Compound  Space group  Method  Result
In₂SrSe₂S₂  Cccm, no. 66  r²SCAN+rVV10  average Bader charge of Sr 1.57 e; average Bader charge of In 1.24 e; average Bader charge of Se -0.95 e; average Bader charge of S -1.07 e
In₃Cu₈Zr  P3m1, no. 156  r²SCAN  R(450 nm) 60 %; R(550 nm) 68 %; R(633 nm) 72 %; R(650 nm) 72 %
InAsSe3  C2/m  r²SCAN+rVV10  band gap pressure coefficient 49.3 meV/GPa; calculated band-gap deformation potential dE_g/d ln V -0.80 eV; calculated volume deformation potential of the minimum direct band gap -0.80 eV; K 16.3 GPa
InPt₃Rh  Cmcm, no. 63  HSE06  calculated band gap 0.00 eV